First-principles data

Task: estimate the rev-vdW-DF2 result for Si3H8 on Ni-terminated δ-Ni2Si(100) (b < a < c setting) with 5.7 CO nm⁻² preadsorbed (A = 1.05 nm²) (remark: the layer rearranges into a higher form than its reference, and a lower one may exist; it may split as it lands).
Answer: nearest-neighbour Si_ads–Ni_surf distance 2.28 angstrom, nearest-neighbour H_ads–Ni_surf distance 1.55 angstrom, length of the longest Si-H bond within the adsorbed species 1.77 angstrom and longest silicon-silicon bond length in the adsorbate 2.35 angstrom